Computed values

crystal & symmetry & functional & formation energy from the elements [eV atom⁻¹] \\
\hline
Cu2RuTe3 & Pca21 & r²SCAN+rVV10 & -0.1 \\